Calculated properties

With HSE06, we obtain for Zr on Si's site in α-quartz SiO2 (P3221) (charge -1, spin 1/2, about C2 symmetry, nucleus: O with 2 Si at 1.61 to 1.63 Å, 3.42 Å from the atom with the most spin, mean of 2 alike) (remark: a lower, rearranged state exists) a ¹⁷O isotropic hyperfine coupling constant of -5.56 MHz, an anisotropic ¹⁷O hyperfine coupling constant b (A∥ = a + 2b) of -0.47 MHz, a ¹⁷O quadrupolar coupling constant C<sub>Q</sub> of -5.32 MHz, a η of 0.26, a local spin population from Voronoi analysis of 0.006 electrons and a s-orbital spin population in the atom's PAW sphere of 0.001 electrons.